Simulation summary

Task: estimate the rev-vdW-DF2 result for BiS$_{2}$ (space group C2/m, no. 12).
Answer: magnetic moment 0.00 μB per atom

Task: estimate the r2SCAN meta-GGA result for Ta2Fe3Ga (space group P63/mmc).
Answer: magnetic moment 0.00 μB per atom

Task: estimate the r2SCAN+rVV10 result for Pb$_{2}$Cd$_{2}$Sb$_{3}$P(111) (space group C2, no. 5).
Answer: surface energy γ 0.40 J m⁻²

Task: estimate the HSE06 hybrid DFT result for CdCu$_{2}$GeSe$_{3}$S (space group Cm, no. 8).
Answer: calculated minimum direct band gap 1.05 eV

Q: What does r2SCAN+rVV10 give for the (021) surface of K2Sn2S5 (space group C2/c)?
A: The surface energy γ is 0.32 J m⁻².

Task: estimate the r2SCAN meta-GGA result for AuLiS (space group Fddd, no. 70).
Answer: compression modulus 43 GPa

Task: estimate the r2SCAN meta-GGA result for a (132) slab of gittinsite (ZrCaSi$_{2}$O$_{7}$).
Answer: surface energy γ 1.42 J m⁻²

Task: estimate the r2SCAN+rVV10 result for VIn$_{2}$Te$_{4}$ (space group P$\bar{3}$m1, no. 164).
Answer: modulus of rigidity 15 GPa and E 39 GPa